First-principles data

1. Cu9Si2Y (I4_1/amd): r2SCAN ρ 7.58 g/cm^3, energy relative to competing phases 41 meV per atom, crystal binding energy relative to isolated atoms 4.27 eV atom⁻¹, density of states at the Fermi level 0.51 per eV per atom
2. Sr4Al6O12Te (I-43m): r2SCAN ρ 3.33 g/cm^3, energy relative to competing phases -14 meV per atom, crystal binding energy relative to isolated atoms 6.06 eV atom⁻¹
3. Ge2Ru3V2 (R3m): r2SCAN ρ 9.03 g/cm^3, crystal binding energy relative to isolated atoms 5.55 eV atom⁻¹
4. Ga16Ru7Sc6 (Fm-3m): r²SCAN+rVV10 ρ 7.50 g/cm^3, energy relative to competing phases 52 meV per atom, crystal binding energy relative to isolated atoms 4.72 eV atom⁻¹, density of states at the Fermi level 0.44 per eV per atom
5. HfIn3Mg2 (Cmmm): r²SCAN+rVV10 ρ 7.46 g/cm^3, energy relative to competing phases 7 meV per atom, crystal binding energy relative to isolated atoms 3.24 eV atom⁻¹, density of states at the Fermi level 0.30 per eV per atom
6. tetragonal BMo: r2SCAN ρ 8.61 g/cm^3, energy relative to competing phases -82 meV per atom, crystal binding energy relative to isolated atoms 6.44 eV atom⁻¹, density of states at the Fermi level 0.31 per eV per atom; vs experiment: density 8.8 g/cm³ (α)
7. GeNi2 (P6_3/mmc): r2SCAN ρ 9.14 g/cm^3, energy relative to competing phases 33 meV per atom, crystal binding energy relative to isolated atoms 4.62 eV atom⁻¹, density of states at the Fermi level 0.60 per eV per atom
8. O2Sc5 (C2/m): LDA ρ 3.84 g/cm^3, energy relative to competing phases 44 meV per atom, density of states at the Fermi level 0.70 per eV per atom
9. Ta3W13 (Pm-3m): r2SCAN ρ 18.79 g/cm^3, energy relative to competing phases 6 meV per atom, crystal binding energy relative to isolated atoms 8.04 eV atom⁻¹, density of states at the Fermi level 0.33 per eV per atom
10. post-perovskite Fe2O3: r²SCAN+U+rVV10 ρ 5.60 g/cm^3, energy relative to competing phases 167 meV per atom; vs experiment: Fe2O3 (hematite, R-3c): density 5.2 g/cm³ (298 K)
11. In12O28PdV3 (P1): r2SCAN ρ 6.61 g/cm^3, energy relative to competing phases 94 meV per atom, crystal binding energy relative to isolated atoms 4.70 eV atom⁻¹
12. BiPd2Te (P-6m2): r2SCAN ρ 10.28 g/cm^3, energy relative to competing phases -1 meV per atom, crystal binding energy relative to isolated atoms 3.54 eV atom⁻¹, density of states at the Fermi level 0.47 per eV per atom
13. HfO32Zr15 (I-42m): r2SCAN ρ 6.31 g/cm^3, energy relative to competing phases 28 meV per atom, crystal binding energy relative to isolated atoms 7.52 eV atom⁻¹
14. Ag2GaAlO4 (P2/c): r2SCAN ρ 6.80 g/cm^3, energy relative to competing phases 5 meV per atom, crystal binding energy relative to isolated atoms 4.74 eV atom⁻¹
15. MgN16Ti8Zn7 (P1): r²SCANh ρ 4.72 g/cm^3, energy relative to competing phases 10 meV per atom
16. Gd2O11Te4 (C2/c): r2SCAN ρ 6.56 g/cm^3, energy relative to competing phases -16 meV per atom, crystal binding energy relative to isolated atoms 4.81 eV atom⁻¹
17. Mn2RuSi (I-4m2): r2SCAN ρ 7.68 g/cm^3, energy relative to competing phases 22 meV per atom, crystal binding energy relative to isolated atoms 4.76 eV atom⁻¹, density of states at the Fermi level 0.43 per eV per atom
18. Cu3Ga2O18Se6 (P2_1/c): r2SCAN ρ 4.77 g/cm^3, energy relative to competing phases -4 meV per atom, crystal binding energy relative to isolated atoms 3.90 eV atom⁻¹
19. CaMg24Ni4O32Zn3 (I4/mmm): r²SCAN+U ρ 4.29 g/cm^3, energy relative to competing phases 25 meV per atom
20. Pt3Te8 (R-3): r²SCAN+rVV10 ρ 9.66 g/cm^3, energy relative to competing phases 84 meV per atom, crystal binding energy relative to isolated atoms 3.76 eV atom⁻¹, density of states at the Fermi level 0.51 per eV per atom
21. Ba2Ca2Bi3 (C2/m): r²SCAN+rVV10 ρ 5.80 g/cm^3, energy relative to competing phases 45 meV per atom, crystal binding energy relative to isolated atoms 3.46 eV atom⁻¹
22. rock-salt ScSb (Fm-3m): r2SCAN ρ 5.44 g/cm^3, crystal binding energy relative to isolated atoms 4.41 eV atom⁻¹, density of states at the Fermi level 0.144 per eV per atom; vs experiment: cohesive energy 774 kJ/mol (heats of formation)
23. La2In3Sn3 (Pmmm): r2SCAN ρ 7.42 g/cm^3, energy relative to competing phases 0 meV per atom, crystal binding energy relative to isolated atoms 3.69 eV atom⁻¹, density of states at the Fermi level 0.49 per eV per atom
24. Ba2MoN3 (P-1): r2SCAN ρ 5.83 g/cm^3, crystal binding energy relative to isolated atoms 5.04 eV atom⁻¹
25. CoRu3Si4Sr2 (P-4m2): r2SCAN ρ 6.03 g/cm^3, energy relative to competing phases 34 meV per atom, crystal binding energy relative to isolated atoms 5.24 eV atom⁻¹, density of states at the Fermi level 0.56 per eV per atom
26. Cd2Rh3Sn (Cmmm): r2SCAN ρ 11.06 g/cm^3, energy relative to competing phases 8 meV per atom, crystal binding energy relative to isolated atoms 3.97 eV atom⁻¹, density of states at the Fermi level 0.22 per eV per atom
27. CuO3Si (Pmma): r2SCAN ρ 3.98 g/cm^3, energy relative to competing phases 56 meV per atom, crystal binding energy relative to isolated atoms 5.48 eV atom⁻¹
28. PbO (Fm-3m), no spin: r2SCAN ρ 10.45 g/cm^3, crystal binding energy relative to isolated atoms 3.83 eV atom⁻¹, density of states at the Fermi level 0.013 per eV per atom; vs experiment: PbO (phase not stated): density 9.53 g/cm³, cohesive energy 662 kJ/mol (heats of formation)
29. Sr2Cu5Al5 (Cmmm): r2SCAN ρ 4.96 g/cm^3, energy relative to competing phases 55 meV per atom, crystal binding energy relative to isolated atoms 3.69 eV atom⁻¹, density of states at the Fermi level 0.42 per eV per atom
30. BiPd6Sb (Pmma): r2SCAN ρ 12.02 g/cm^3, energy relative to competing phases 27 meV per atom, crystal binding energy relative to isolated atoms 3.98 eV atom⁻¹, density of states at the Fermi level 0.51 per eV per atom
31. Na2O6TeTi (R3): r²SCAN+rVV10 ρ 4.33 g/cm^3, energy relative to competing phases -41 meV per atom, crystal binding energy relative to isolated atoms 4.85 eV atom⁻¹
32. DyCu2Ge2 (I4/mmm): r2SCAN ρ 8.72 g/cm^3, energy relative to competing phases -42 meV per atom, density of states at the Fermi level 0.22 per eV per atom